DFT results

Q: What does HSE06 give for a niobium substitutional on hafnium complexed with a strontium substitutional on hafnium (Nb_Hf–Sr_Hf) in monoclinic hafnia (charge 0, spin 1/2, about C1 symmetry, nucleus: Hf with 7 O at 2.03 to 2.28 Å, 3.89 Å from the atom with the most spin) (remark: this charge is never the stable one; the isotropic part lacks core polarization)?
A: The smallest-magnitude principal value of the ¹⁷⁷Hf hyperfine tensor is 3.07 MHz, the principal component of A(¹⁷⁷Hf) with the second-largest magnitude is 3.16 MHz and the hafnium-177 hyperfine interaction tensor eigenvalue farthest from zero is 12.3 MHz.

Q: What does HSE06 give for a silicon antisite on the hafnium site complexed with an yttrium substitutional on hafnium (Si_Hf–Y_Hf) in hafnon (hafnium orthosilicate) (charge -2, spin 1/2, about C1 symmetry, nucleus: Hf with 8 O at 2.03 to 2.31 Å, 3.45 Å from the atom with the most spin) (remark: the isotropic part lacks core polarization)?
A: The smallest-magnitude principal value of the ¹⁷⁷Hf hyperfine tensor is -1.58 MHz, the principal component of A(¹⁷⁷Hf) with the second-largest magnitude is -1.66 MHz and the hafnium-177 hyperfine interaction tensor eigenvalue farthest from zero is -1.75 MHz.

Q: What does HSE06 give for an yttrium substitutional on hafnium complexed with interstitial hydrogen (Y_Hf–H_i) in ordered Hf0.5Zr0.5O2 (space group Pc) (polar orthorhombic phase, Hf and Zr in alternate (001) planes, charge -1, spin 1/2, about C1 symmetry, nucleus: Hf with 7 O at 2.06 to 2.20 Å, 3.38 Å from the atom with the most spin) (remark: hardly checked against measurements for such a metal; this charge is never the stable one; the isotropic part lacks core polarization)?
A: The smallest-magnitude principal value of the ¹⁷⁷Hf hyperfine tensor is -2.84 MHz, the principal component of A(¹⁷⁷Hf) with the second-largest magnitude is -6.66 MHz and the hafnium-177 hyperfine interaction tensor eigenvalue farthest from zero is -7.98 MHz.